Calculated properties

hybrid DFT (HSE06) predicts that Ba$_2$Y(CO$_3$)$_2$F$_3$ [#60] has an optical permittivity ε$_{opt}$ of 2.65, a refractive index n of 1.63, a refractive index anisotropy (Δn) of 0.042, a reflectance in the transparent region below the gap of 0.057 and an optical polarizability of 16.5 Å³ per formula unit.
r2SCAN+U and HSE06 gives BiCo$_2$F$_9$ [#5] an optical permittivity ε$_{opt}$ of 2.91, a phonon contribution to the static permittivity of 7.29, a refractive index n of 1.71, a refractive index anisotropy (Δn) of 0.096, a reflectance in the transparent region below the gap of 0.068 and an optical polarizability of 15.3 Å³ per formula unit.
r2SCAN+U and HSE06 predicts that V2Sb(PO4)3 [C2/c] (remark: has imaginary modes) has an optical permittivity ε$_{opt}$ of 3.47, a refractive index n of 1.86, a refractive index anisotropy (Δn) of 0.114, a reflectance in the transparent region below the gap of 0.091, an optical polarizability of 25.0 Å³ per formula unit and a wavenumber of the highest-lying longitudinal polar phonon of 1289 1/cm.
hybrid DFT (HSE06) gives Ba$_2$ZnS$_3$ [#62] an optical permittivity ε$_{opt}$ of 4.85, a refractive index n of 2.20, a refractive index anisotropy (Δn) of 0.058, a reflectance in the transparent region below the gap of 0.141 and an optical polarizability of 21.2 Å³ per formula unit.
hybrid DFT (HSE06) gives Ba1 O6 Si2 Sn1 [Cmcm, no. 63] an optical permittivity ε$_{opt}$ of 3.19, a refractive index n of 1.79, a refractive index anisotropy (Δn) of 0.062, a reflectance in the transparent region below the gap of 0.080 and an optical polarizability of 15.2 Å³ per formula unit.
hybrid DFT (HSE06) predicts that HgBeSe$_2$ [#33] has an optical permittivity ε$_{opt}$ of 7.24, a refractive index n of 2.69, a refractive index anisotropy (Δn) of 0.119, a reflectance in the transparent region below the gap of 0.210 and an optical polarizability of 14.4 Å³ per formula unit.
hybrid DFT (HSE06) predicts that Bi$_3$Te$_4$O$_{10}$Cl$_5$ [#12] has an optical permittivity ε$_{opt}$ of 4.84, a refractive index n of 2.20, a refractive index anisotropy (Δn) of 0.204, a reflectance in the transparent region below the gap of 0.141 and an optical polarizability of 54.4 Å³ per formula unit.
DFT (r2SCAN) gives Na2SnTeO6 [P21/c] an optical permittivity ε$_{opt}$ of 3.86, a phonon contribution to the static permittivity of 8.20, a refractive index n of 1.97, a refractive index anisotropy (Δn) of 0.014, a reflectance in the transparent region below the gap of 0.106 and an optical polarizability of 13.3 Å³ per formula unit.